First-principles data

We ran r²SCAN+rVV10 on polar o-ZrO2 with 6.25% of the cations replaced by La and 1.56% of the O sites left vacant as compensation (clamped to the polar phase's (111) plane at +3% biaxial strain, in its own lowest orientation, one quasi-random Zr30La2O63 cell) and found that its V per cation is 35.51 Å3 and its in-plane film stress, averaged over the two in-plane directions (tensile > 0) is 6.7 GPa. When polar orthorhombic (Pca21) ZrO2 with Y on 6.25% of the cation sites and W on 3.12% of the cation sites (stress-free, one quasi-random Zr29Y2WO64 cell, uniform polarization reversal through the tetragonal structure) is calculated with r²SCAN+rVV10, the volume per cation at the transition state is 34.34 Å3 and the calculated band gap (at the transition state) is 3.24 eV. We ran r²SCAN+rVV10 on zinc-blende-type Zn0.67Mg0.33O alloyed with Zr, with cation-site fractions of 2.08% Zr and 2.08% compensating vacancies (stress-free, one quasi-random Zn30Mg16ZrO48 cell) and found that its V per cation is 23.62 Å3. When polar orthorhombic (Pca21) ZrO2 with Ba on 6.25% of the cation sites and Nb on 12.5% of the cation sites (stress-free, one quasi-random Zr26Nb4Ba2O64 cell) is calculated with r²SCAN+rVV10, the V per cation is 34.51 Å3 and the avg. polar displacement of anions vs. ideal fluorite lattice sites is 0.302 angstrom.